DFT results

With DFT (LDA), we obtain for a neutral Cd interstitial in KAgCdS2 (P2/c) (30-atom cell, from the pure elements) (remark: doubtful: it includes the strain energy of another functional's geometry) an E_f of 1.26 eV.
With r²SCAN+rVV10, we obtain for Fe5Sb2As2 (Imm2) a net magnetization of 1.36 μB per atom.
Calculations on La_Y (site 3 of 3) in ScY5N6 (C2/m, no. 12) (1 in every 15 substituted) with DFT-PBEsol yield a theoretical largest spacing between adjacent energy levels near the Fermi level of 0.301 eV and a theoretical highest occupied to lowest unoccupied eigenvalue gap of 0.301 eV.
Calculations on Y18Sn6PTe11 (C2) with DFT-r2SCAN yield an a of 14.48 Å, a unit-cell parameter b of 13.10 Å and a cell length c of 12.37 Å.
Calculations on Tl3Fr2I5 (C2/m, no. 12) with DFT-PBEsol yield a theoretical largest spacing between adjacent energy levels near the Fermi level of 2.629 eV and a theoretical highest occupied to lowest unoccupied eigenvalue gap of 2.629 eV.
With PET-MAD-S 1.6 (machine-learned potential), we obtain for InAg2Sr2 (P4/mbm, no. 127) an E_form of -0.36 eV/atom.
With PET-OMat-S (machine-learned potential), we obtain for the (100) surface of ScMnGe (P4/nmm) (9.5 Å film) a specific surface energy of 1.60 J/m2.
Calculations on Ni_Cu in InCu4Sc (F-43m, no. 216) (1 in every 16 substituted) with DFT-PBEsol yield a mean density of states in a window of roughly ±0.4 eV centred on E_F of 0.386 states/eV per atom.
Calculations on a (100)-oriented surface of V5Ti (Cmmm, no. 65) (6.5-Å-thick slab) with r²SCAN+D3(BJ)-ATM yield a specific surface energy of 2.77 J/m2.
Calculations on a 2D sheet of ZrSe2I2 with DFT-HSE06 yield a theoretical largest spacing between adjacent energy levels near the Fermi level of 2.182 eV and a theoretical highest occupied to lowest unoccupied eigenvalue gap of 2.182 eV.
Calculations on S substituting for N in δ′-Ti2N (I41/amd) (1 in 10) with DFT-PBEsol yield a substitution energy E_sub of 2.52 eV.
Calculations on a (110)-oriented surface of Zn4AuPd3 (P4/mmm, no. 123) (6.1-Å-thick slab) with vdW-DF2 (remark: doubtful: it includes the strain energy of another functional's geometry) yield a specific surface energy of 0.84 J/m2.
Calculations on a (101)-oriented surface of CoGe2 (cobalt digermanide) (I4/mcm, no. 140) (5.6-Å-thick slab) with DFT-r2SCAN yield a specific surface energy of 1.00 J/m2.
With PET-OMat-S (machine-learned potential), we obtain for AlGaAsSb (Pmc21, no. 26) a lowest Γ-point phonon frequency excluding acoustic modes (imaginary reported as negative) of 49.02 cm^-1.
Calculations on Zn_Mn (next to 2 Ir and 10 Mn) in IrMn5 (P-62m, no. 189) (1 in every 30 substituted) with PET-OMat-S (machine-learned potential) yield a substitution energy E_sub of 0.57 eV.
Calculations on a neutral Pd vacancy in Sr2Pd4Zn5 (Fmmm) (33-atom cell) with DFT-r2SCAN yield a mean density of states in a window of roughly ±0.4 eV centred on E_F of 0.357 states/eV per atom.
With HSE12, we obtain for a (100)-oriented surface of HgLi2SiSe4 (I-42m, no. 121) (14.3-Å-thick slab) an ionization energy of 5.78 eV.
Calculations on Pb substituting for Sb in CoZnSb (F-43m) (1 in 8) with DFT-r2SCAN yield a substitution energy E_sub of 1.04 eV.
With DFT-HSE06, we obtain for TiScBa2O6 (Fm-3m, no. 225) an E_form of -3.03 eV/atom.
Calculations on CuMo5Nb6 (Immm, no. 71) with BEEF-vdW yield a mean density of states in a window of roughly ±0.4 eV centred on E_F of 0.738 states/eV per atom.
Calculations on Zr7Te (Fm-3m, no. 225) with DFT-r2SCAN yield an a of 8.976 Å.
With HISS, we obtain for a (10-10)-oriented surface of Sn2In3RhSc3 (P-62m, no. 189) (19.0-Å-thick slab) (remark: doubtful: it includes the strain energy of another functional's geometry) a specific surface energy of 0.81 J/m2.
With DFT-r2SCAN, we obtain for the (11-20) surface of Mg5Zn (P-6m2) (7.8 Å film) an average nearest-neighbor distance of 2.909 Å, a film thickness measured between the outermost atomic centers of 6.277 Å and a closest atom–atom distance of 2.575 Å.
Calculations on the (001) surface of V2Pt (Fmmm) (11.7 Å film) with MEAM (force field) yield a specific surface energy of 2.41 J/m2.